## Ti at the Σ7 (321)[1̄11] symmetric tilt grain boundary in bcc Mo, one solute per 0.93 nm² of GB, occupying the Mo site that is most compressed
r2SCAN results
remark: this method missed its lab check
segregation energy from a substitutional site in bulk Mo (negative if bound): 0.21 eV